Computed values

Formula; Case; Theory; Remark; Energy change on moving the solute from a substitutional site in bulk NiSi2 to the most stable segregation site [eV]
chlorine substituted for silicon at the Σ11 (113)[1-10] symmetrical tilt grain boundary in fluorite-structured NiSi2; area per solute atom of 0.72 nm²; RPBE; not checked against measurements; -1.66